{"compound": "perovskite SrTiO3 with 4 La for Sr and 4 Al for Ti in 8 formula units", "system": "one quasi-random cell, stress-free, space group Cc, pseudocubic axes a ≤ b ≤ c", "method": "GGA-PBEsol", "remark": "the same calculation in PBEsol on the r2SCAN+rVV10 structure missed its lab check", "electronic dielectric constant along a": 5.24, "ε_∞ (E ∥ b)": 5.34, "high-frequency relative permittivity parallel to the c axis": 5.34}
{"compound": "a-Al2O3 with 7.2 F atoms/nm²", "system": "etch step *AlF + HF(g) → *AlF-F + H (on 1 O) (HF splitting its H-F bond), at a site with one Al that starts bonded to F at 1.78, O at 1.80, O at 1.88, O at 1.88 and O at 1.88 Å, 1.11 nm² cell", "method": "r²SCAN+rVV10", "remark": "a surface atom is also pulled from its site; one patch of a glass that a learned potential made; one site of one small amorphous model; the surface is metastable, as it has a lower form", "ZPE correction to the reaction energy (separated reactants → product) [eV]": 0.09}
{"compound": "Pd5Al3", "space_group": "Pbam, No. 55", "system": "r2SCAN structure, axes c < a < b", "method": "r²SCAN+SOC", "specific Sharvin conductance, (001) plane [×10¹⁵ S/m²]": 0.462, "specific Sharvin conductance, (100) plane [×10¹⁵ S/m²]": 0.394, "specific Sharvin conductance, (010) plane [×10¹⁵ S/m²]": 0.413, "specific Sharvin conductance, (110) plane [×10¹⁵ S/m²]": 0.395, "specific Sharvin conductance, (101) plane [×10¹⁵ S/m²]": 0.431, "specific Sharvin conductance, (011) plane [×10¹⁵ S/m²]": 0.465}
{"compound": "α-cristobalite SiO2(101) with 4.9 single silanols per nm²", "system": "C atom (in C4H9AlO; bonded to 2 H and Al) of the adsorbed product of the step O-AlMe(OiPr)* + H → O-Al(OiPr)(CH2)* + H2 (earlier: AlMe2(OiPr) monomer binds at O-H and loses Me as CH4), coverage 0.61 per nm²", "method": "HSE06 ΔSCF on r²SCAN+rVV10 geometries", "remark": "its lab check passed, but had no case like this; the product may have lower forms; about the mean of a spin-split line", "binding energy E_b of the carbon 1s level with respect to the vacuum level of the surface without adsorbates (calibrated to one measured line) [eV]": 290.06}
{"compound": "adsorbed SiBr4 on silicon-terminated MoSi2(10-11) (hexagonal polymorph)", "method": "r²SCAN+rVV10//rev-vdW-DF2", "remark": "the same calculation in rev-vdW-DF2 missed its lab check on binding energies", "ΔG_ads (harmonic approximation, 200 °C, 10 Pa) [eV]": 0.73, "ΔG_ads (harmonic approximation, 300 °C, 10 Pa) [eV]": 0.98, "ΔG_ads (harmonic approximation, 400 °C, 10 Pa) [eV]": 1.23}
{"compound": "otherwise H-covered Si(110)", "system": "reaction Si2H5* + H* → SiH2* + SiH4(g) (elimination from an adsorbed fragment; the group's SiH3 leaves with the other site's H, and its Si atom bonds to that site) at two bonded surface atoms (Si-Si2H5 and Si-H), 1.25 nm² cell", "method": "r²SCAN+rVV10", "remark": "its k-points omit Γ, so the gap may be too wide", "top of the slab's occupied states referenced to vacuum before the step [eV]": -5.31, "position of the initial slab's lowest empty electronic state relative to E_vac [eV]": -3.26, "slab HOMO energy vs. vacuum after reaction (any gas-phase product removed) [eV]": -5.09}
{"compound": "gas-phase reaction Ti(C5Me5)H(OMe)2 → Ti(C5Me5)(OMe) + MeOH", "method": "ωB97M(2)//PBE0-D3(BJ)", "remark": "not checked against measurements", "molar enthalpy of reaction, Δ_rH_m, at 298 K [kJ/mol]": 259.7}
{"compound": "the reaction Al(C2H5)I2* → Al(C2H5)I* + I* on Al-terminated θ-CuAl2(001)", "method": "harmonic transition-state theory on r²SCAN+rVV10//rev-vdW-DF2", "remark": "the same calculation in rev-vdW-DF2 missed its lab check on barriers", "log10(k_f/s⁻¹) at 200 °C": 10.6, "log10(k_f/s⁻¹) at 300 °C": 11.0, "log10(k_f/s⁻¹) at 400 °C": 11.2, "log10 of the reverse reaction rate per site in s⁻¹ at unit coverages and 300 °C": 10.1, "log10 of the reaction probability per gas-surface collision at 300 °C": 0.0}
{"compound": "gas-phase reaction HfCpCl3 + cyclo[NHSiH2NHSiH2] → Hf(cyclo[NSiH2NHSiH2])CpCl2 + HCl", "system": "second reactant: a molecular model of a silazane ring of two Si; surface modeled: silicon nitride", "method": "transition-state theory with Eckart tunneling on ωB97M-V//ωB97X-D3(BJ)", "remark": "not checked against measurements; a structure keeps a stray imaginary mode; a lower saddle may exist", "common logarithm of the limiting high-pressure reaction probability per collision at 100 °C": -13.5, "common logarithm of the limiting high-pressure reaction probability per collision at 200 °C": -12.0, "common logarithm of the limiting high-pressure reaction probability per collision at 300 °C": -11.1, "common logarithm of the limiting high-pressure reaction probability per collision at 400 °C": -10.4}
{"compound": "MgO", "space_group": "Fm-3m", "system": "N on O's site next to a vacancy of Mg, in its lowest form at each charge", "method": "DD-r²SCAN", "remark": "the supercell may bias an open shell's anisotropy; not checked against measurements", "lowest of the three principal elastic dipole components, charge -2, Fermi level pinned to the VBM (positive = lattice dilation) [eV]": 6.5, "intermediate principal value of the elastic dipole tensor (positive = expansive) for charge state -2, Fermi level at the VBM [eV]": 9.0, "largest principal elastic dipole component, q = -2, Fermi level referenced to and set at the VBM (positive sign for lattice dilation) [eV]": 9.0}
{"compound": "4H-SiC", "system": "W at the Si position (W_Si), 4H polytype, charge +1, spin 1/2, on the quasi-cubic site of Si, about Cs symmetry, nucleus: Si with 4 C at 1.88 to 1.89 Å, 3.18 Å from the atom with the most spin", "method": "r²SCAN on HSE06 geometries", "remark": "the isotropic part lacks core polarization", "isotropic HFCC of ²⁹Si [MHz]": -66.0, "anisotropic part b of the silicon-29 hyperfine interaction (where A∥ = a + 2b) [MHz]": -4.31}
{"compound": "WN", "space_group": "Pm-3m", "system": "Au on W's site", "method": "RPBE on r²SCAN geometries", "remark": "not checked against measurements", "heat of solution of gold (references: bulk Au and bulk W) [eV]": 4.96}
{"compound": "second transition state in the aqueous cleavage of the Si-N bond of SiH-NH at a corner of the cage Si4(NH)6, whose other corners bear H (a cluster model of silicon nitride) by water", "system": "3 further explicit waters, in pure water, associative path; at this point: Si-N breaks", "method": "ωB97M-V/SMD//B3LYP-D4", "Wiberg bond order (WBO) of the silicon–nitrogen bond to the leaving group": 0.41, "IAO partial charge of the central Si [e]": 1.49, "IAO charge on the leaving N [e]": -0.94}
{"compound": "non-crystalline Si3N4 with 4.3 surface NH2 and 4.3 surface NH per square nanometer", "system": "reaction N-H* + Mo(NtBu)2(NMe2)2 → N-Mo(NtBu)2(NMe2)* + HNMe2 (Mo(NtBu)2(NMe2)2 = bis(tert-butylimido)bis(dimethylamido)molybdenum) at a full inhibitor layer of acetylacetone (enol) (bound by Hacac + NH2* → C5H7O2* + NH3; 3.4 per nm²), 1.16 nm² cell, gas at 10 Pa", "method": "transition-state theory on rev-vdW-DF2//r²SCAN+rVV10", "remark": "not checked against measurements; crowded by its periodic images; from a constrained structure, not a true saddle; its edge-sharing tetrahedra may be unusually reactive; one patch of a glass that a learned potential made; the slab has a lower form; with estimated vibrations", "lg(k/s⁻¹) for the reaction starting from the adsorbed state, 250 °C": -61.9}
{"compound": "AlAs", "space_group": "F-43m, No. 216", "system": "Li interstitial at the (111) ISF, charge +1", "method": "HSE06 on r²SCAN geometries", "remark": "not checked against measurements", "minimum segregation energy over sites in the planar fault, for the side of the polar fault on which the defect has the lower energy, negative if bound to the fault [eV]": 0.067, "dopant segregation energy at the most favorable site near the fault, taken from the side of the polar fault with the lower dopant energy, negative values meaning segregation is favored [eV]": -0.004}
{"compound": "polar o-ZrO2 with 3.12% of the cations replaced by Ca and 1.56% of the O sites left vacant as compensation", "system": "stress-free, one quasi-random Zr31CaO63 cell", "method": "GGA-PBEsol", "mean static k value at fixed strain": 26.4, "static dielectric tensor component ε_11 at fixed strain, with 1 along the long axis a": 22.5, "κ along b (static, fixed strain)": 28.2, "static dielectric constant parallel to the polarization axis c at constant strain": 28.4}